According to r²SCAN, Gd7Lu2O3N7 in R3m has a formation energy of -2.30 eV per atom.